According to r²SCAN+rVV10//rev-vdW-DF2, the splitting of adsorbed Ir(acac)(CO)2 into Ir(CH3C(O)CC(CH3)O)(CO)2* and H* on Ir(111) with a preadsorbed NH density of 3.7 per nm² (1.61 nm² cell, acac: acetylacetonate) (remark: the same calculation in rev-vdW-DF2 missed its lab check on clean surfaces' barriers; the layer has a lower arrangement that the search missed; the barrier may be far too high, as the path may not begin at the reactant's lowest pose; the search may have missed a lower arrangement of the layer) has an ETS − EIS, with the adsorbed reactant as initial state of 1.00 eV, an apparent activation barrier, referenced to the gas-phase reactant of -2.19 eV and a TS energy shift, covered minus clean surface, gas-referenced of 0.39 eV.
According to r²SCAN+rVV10//rev-vdW-DF2, the reaction Mo(NH2)Cl5* → MoCl5* + NH2* on Mo/N-terminated β-Mo2N(001) (remark: the same calculation in rev-vdW-DF2 missed its lab check; may include the slab's own magnetism; the path may rise further; only an estimate, as no saddle converged; further bonds break past the saddle) has an ETS − EIS, with the adsorbed reactant as initial state of 0.48 eV.
At the optB88-vdW//rev-vdW-DF2 level, the reaction Rh(MeCp)(chd)* → Rh(cyclo[C(CH2)CHCHCHCH])(chd)* + H* on Rh(211) precovered with 7.3 CO per nm² (1.78 nm² cell, chd: 1,3-cyclohexadiene) (remark: the same calculation in rev-vdW-DF2 missed its lab check on clean surfaces' barriers; the barrier may be too high, as the path starts above the reactants' lowest state) shows an ETS − EIS, with the adsorbed reactant as initial state of 0.50 eV, an apparent activation barrier, referenced to the gas-phase reactant of -2.06 eV and a TS energy shift, covered minus clean surface, gas-referenced of 0.46 eV.
At the rev-vdW-DF2 level, CH3OH* → CH2OH* + H* on Mo(321) precovered with 6.3 Br/nm² (simulation cell of 1.11 nm² in the surface plane) (remark: this method missed its lab check on clean surfaces' barriers; the layer rearranges into a higher form than its reference, and a lower one may exist) shows an ETS − EIS, with the adsorbed reactant as initial state of 1.06 eV, an activation energy of the reverse reaction from the separately adsorbed products of 0.97 eV and a TS energy shift, covered minus clean surface, gas-referenced of 0.66 eV.